First-principles data

Compound  Symmetry  Theory  Remark  Result
niobium gold carbide Nb₂AuC  R3m, #160  PET-OMat-S (machine-learned potential)  -  shear modulus (Hill average) 63.15 GPa; Young's modulus (Hill average) 169.0 GPa; elastic constant C11 261.4 GPa; elastic constant C12 106.6 GPa; elastic constant C13 145.2 GPa; elastic constant C33 253.8 GPa
Ti₄N₄SO  Cm, #8  PBEsol  -  shear modulus (Hill average) 23.27 GPa; Young's modulus (Hill average) 62.19 GPa; highest zone-centre vibration of the computed cell 862.6 cm⁻¹; Poisson's ratio (Hill average) 0.337; longitudinal speed of sound in a polycrystal 5.649 km/s; transverse speed of sound in a polycrystal 2.804 km/s
ordered GeS₀.₃₇₅Se₀.₁₂₅Te₀.₅  Cm, #8  PBEsol  -  shear modulus (Hill average) 23.10 GPa; Young's modulus (Hill average) 58.18 GPa; Poisson's ratio (Hill average) 0.259
intermetallic Ti₂Fe₃Pt₄  C2/m, #12  EAM (force field)  -  shear modulus (Hill average) 55.95 GPa; Young's modulus (Hill average) 154.2 GPa; Poisson's ratio (Hill average) 0.378; longitudinal speed of sound in a polycrystal 4.547 km/s; transverse speed of sound in a polycrystal 2.013 km/s; elastic Debye temperature 281.0 K
intermetallic Zr₂Pt₂AlBi  I-42d, #122  PET-OMat-S+D3(BJ) (machine-learned potential)  -  shear modulus (Hill average) 64.36 GPa; Young's modulus (Hill average) 167.5 GPa; elastic constant C11 218.8 GPa; elastic constant C12 103.4 GPa; elastic constant C13 100.6 GPa; elastic constant C33 217.5 GPa
ordered LuPt₅As₀.₅P₀.₅  I4/mmm, #139  PET-MAD-S 1.6 (machine-learned potential)  -  shear modulus (Hill average) 50.39 GPa; Young's modulus (Hill average) 137.7 GPa; highest zone-centre vibration of the computed cell 265.8 cm⁻¹; energy of mixing from LuPt5As and LuPt5P in the P4/mmm structure 5.721 meV/atom; Poisson's ratio (Hill average) 0.366; longitudinal speed of sound in a polycrystal 3.709 km/s
CsPbI3  Cmcm  PBEsol  -  shear modulus (Hill average) 6.42 GPa; Young's modulus (Hill average) 16.85 GPa; Poisson's ratio (Hill average) 0.313; longitudinal speed of sound in a polycrystal 2.090 km/s; transverse speed of sound in a polycrystal 1.090 km/s; elastic Debye temperature 102.6 K
TaNb2Mo3  Cmmm  PET-OMat-S (machine-learned potential)  -  shear modulus (Hill average) 57.82 GPa; Young's modulus (Hill average) 159.1 GPa; Poisson's ratio (Hill average) 0.376; longitudinal speed of sound in a polycrystal 5.213 km/s; transverse speed of sound in a polycrystal 2.324 km/s; elastic Debye temperature 304.1 K
zirconium iron nickel silicide ZrFeNiSi₂  I-4m2, #119  MACE-MPA-0 (machine-learned potential)  -  shear modulus (Hill average) 88.03 GPa; Young's modulus (Hill average) 224.4 GPa; elastic constant C11 258.7 GPa; elastic constant C12 90.76 GPa; elastic constant C13 135.9 GPa; elastic constant C33 257.7 GPa
intermetallic Ni₂Sn₃  R-3c, #167  LDA  doubtful: the cell is unstable against strain in DFT  shear modulus (Hill average) 16.50 GPa; Young's modulus (Hill average) 47.06 GPa; elastic constant C11 112.2 GPa; elastic constant C12 106.7 GPa; elastic constant C13 94.84 GPa; elastic constant C33 137.0 GPa
Sc3SiSe2  C2/c  PET-OMat-S (machine-learned potential)  -  shear modulus (Hill average) 49.23 GPa; Young's modulus (Hill average) 122.3 GPa; Poisson's ratio (Hill average) 0.243; longitudinal speed of sound in a polycrystal 5.798 km/s; transverse speed of sound in a polycrystal 3.380 km/s; elastic Debye temperature 407.1 K
intermetallic TaTi₂Mo₅  P4₂/mmc, #131  EAM (force field)  -  shear modulus (Hill average) 94.71 GPa; Young's modulus (Hill average) 246.8 GPa; elastic constant C11 322.0 GPa; elastic constant C12 152.2 GPa; elastic constant C13 154.2 GPa; elastic constant C33 314.7 GPa
Al2GaS3  C2/m  PET-OMAD-S+D3(BJ) (machine-learned potential)  -  shear modulus (Hill average) 18.14 GPa; Young's modulus (Hill average) 46.27 GPa; highest zone-centre vibration of the computed cell 471.4 cm⁻¹; energy of mixing from GaS and AlS in the C2/m structure -3.289 meV/atom; Poisson's ratio (Hill average) 0.276
intermetallic MoCo₂  P6₃/mmc, #194  EAM (force field)  -  shear modulus (Hill average) 59.49 GPa; Young's modulus (Hill average) 160.2 GPa; elastic constant C11 273.3 GPa; elastic constant C12 133.4 GPa; elastic constant C13 121.4 GPa; elastic constant C33 269.8 GPa
intermetallic Fe₈Pt₆CoPd  P-1, #2  PET-OMat-S (machine-learned potential)  -  shear modulus (Hill average) 73.21 GPa; Young's modulus (Hill average) 192.9 GPa; highest zone-centre vibration of the computed cell 239.9 cm⁻¹; energy of mixing from Fe4Pt3Co and Fe4Pt3Pd in the C2/m structure 0.547 meV/atom; Poisson's ratio (Hill average) 0.318; longitudinal speed of sound in a polycrystal 4.497 km/s
intermetallic HfTaIr₆  Fm-3m, #225  PET-MAD-S 1.6 (machine-learned potential)  -  shear modulus (Hill average) 193.4 GPa; Young's modulus (Hill average) 464.9 GPa; highest zone-centre vibration of the computed cell 199.1 cm⁻¹; energy of mixing from TaIr3 and HfIr3 in the Pm-3m structure -6.785 meV/atom; Poisson's ratio (Hill average) 0.202; longitudinal speed of sound in a polycrystal 4.986 km/s
zinc lead selenide ZnPb₃Se₄  Pm-3m, #221  HSE06  -  shear modulus (Hill average) 28.97 GPa; Young's modulus (Hill average) 73.53 GPa; highest zone-centre vibration of the computed cell 104.9 cm⁻¹; Poisson's ratio (Hill average) 0.269; longitudinal speed of sound in a polycrystal 3.459 km/s; transverse speed of sound in a polycrystal 1.944 km/s
yttrium molybdenum nitride YMoN₃  P2₁/m, #11  PET-OMAD-S (machine-learned potential)  -  shear modulus (Hill average) 48.32 GPa; Young's modulus (Hill average) 129.1 GPa; Poisson's ratio (Hill average) 0.336; longitudinal speed of sound in a polycrystal 6.266 km/s; transverse speed of sound in a polycrystal 3.116 km/s; elastic Debye temperature 420.8 K
FeCaO₂Br  C2/m, #12  CHGNet 0.3.0 (machine-learned potential)  -  shear modulus (Hill average) 17.05 GPa; Young's modulus (Hill average) 45.77 GPa; highest zone-centre vibration of the computed cell 515.9 cm⁻¹; Poisson's ratio (Hill average) 0.343; longitudinal speed of sound in a polycrystal 4.300 km/s; transverse speed of sound in a polycrystal 2.104 km/s
ordered Mg₀.₅Cd₁.₅Pt₃Si  R3m, #160  SevenNet-0 (machine-learned potential)  -  shear modulus (Hill average) 23.79 GPa; Young's modulus (Hill average) 67.88 GPa; highest zone-centre vibration of the computed cell 333.3 cm⁻¹; energy of mixing from Mg2Pt3Si and Cd2Pt3Si in the R-3m structure -5.155 meV/atom; Poisson's ratio (Hill average) 0.426; longitudinal speed of sound in a polycrystal 3.769 km/s
ordered Ga₀.₂Al₀.₈As₀.₈Sb₀.₂  I-4m2, #119  PET-MAD-S 1.6+D3(BJ) (machine-learned potential)  -  shear modulus (Hill average) 37.12 GPa; Young's modulus (Hill average) 93.54 GPa; elastic constant C11 120.0 GPa; elastic constant C12 25.99 GPa; elastic constant C13 48.64 GPa; elastic constant C33 98.14 GPa
ordered NbCoSi₀.₂₅Ge₀.₇₅  P-43m, #215  MACE-MPA-0 (machine-learned potential)  -  shear modulus (Hill average) 80.22 GPa; Young's modulus (Hill average) 211.7 GPa; highest zone-centre vibration of the computed cell 286.4 cm⁻¹; energy of mixing from NbCoGe and NbCoSi in the F-43m structure 3.040 meV/atom; Poisson's ratio (Hill average) 0.320; longitudinal speed of sound in a polycrystal 6.328 km/s
intermetallic HfIrRhSn  I-4m2, #119  PBEsol  -  shear modulus (Hill average) 77.86 GPa; Young's modulus (Hill average) 208.2 GPa; elastic constant C11 272.6 GPa; elastic constant C12 177.1 GPa; elastic constant C13 174.2 GPa; elastic constant C33 331.2 GPa
Ba2YO3F  P4/nmm  BLYP  -  shear modulus (Hill average) 33.22 GPa; Young's modulus (Hill average) 86.83 GPa; elastic constant C11 122.7 GPa; elastic constant C12 48.78 GPa; elastic constant C13 51.29 GPa
SnHgAg₂S₂Se₂  Fmm2, #42  PBEsol  -  shear modulus (Hill average) 14.24 GPa; Young's modulus (Hill average) 39.45 GPa; Poisson's ratio (Hill average) 0.385
lutetium bismuth oxide Lu₂BiO₂  I4/mmm, #139  MACE-MPA-0 (machine-learned potential)  -  shear modulus (Hill average) 31.82 GPa; Young's modulus (Hill average) 83.83 GPa; elastic constant C11 113.5 GPa; elastic constant C12 62.91 GPa; elastic constant C13 45.02 GPa; elastic constant C33 158.4 GPa
ordered Al₀.₅Ga₀.₅Se  Cm, #8  PET-OMat-S+D3(BJ) (machine-learned potential)  -  shear modulus (Hill average) 18.09 GPa; Young's modulus (Hill average) 45.42 GPa; highest zone-centre vibration of the computed cell 388.8 cm⁻¹; energy of mixing from GaSe and AlSe in the R-3m structure -18.10 meV/atom; Poisson's ratio (Hill average) 0.255
W3Mo4  C2/m  MACE-MPA-0 (machine-learned potential)  -  shear modulus (Hill average) 130.3 GPa; Young's modulus (Hill average) 346.0 GPa; Poisson's ratio (Hill average) 0.328; longitudinal speed of sound in a polycrystal 6.027 km/s; transverse speed of sound in a polycrystal 3.049 km/s; elastic Debye temperature 405.2 K
intermetallic Co₂CuAl₄  I4/mmm, #139  MACE-MPA-0 (machine-learned potential)  -  shear modulus (Hill average) 39.00 GPa; Young's modulus (Hill average) 105.6 GPa; elastic constant C11 174.5 GPa; elastic constant C12 85.46 GPa; elastic constant C13 109.6 GPa; elastic constant C33 132.6 GPa
calcium platinum oxide Ca₂PtO₄  Pbam, #55  PBEsol  -  shear modulus (Hill average) 59.57 GPa; Young's modulus (Hill average) 154.7 GPa; Poisson's ratio (Hill average) 0.298; longitudinal speed of sound in a polycrystal 5.656 km/s; transverse speed of sound in a polycrystal 3.031 km/s; elastic Debye temperature 435.3 K
intermetallic RuCu₂Al₆  P-3m1, #164  PET-MAD-S 1.6 (machine-learned potential)  -  shear modulus (Hill average) 48.67 GPa; Young's modulus (Hill average) 126.4 GPa; elastic constant C11 172.9 GPa; elastic constant C12 79.79 GPa; elastic constant C13 64.59 GPa; elastic constant C33 179.8 GPa
tantalum tungsten boride Ta₂WB₆  R-3m, #166  MACE-MPA-0 (machine-learned potential)  -  shear modulus (Hill average) 185.8 GPa; Young's modulus (Hill average) 447.9 GPa; highest zone-centre vibration of the computed cell 841.4 cm⁻¹; energy of mixing from TaB2 and WB2 in the P6/mmm structure -19.33 meV/atom; Poisson's ratio (Hill average) 0.206; longitudinal speed of sound in a polycrystal 6.371 km/s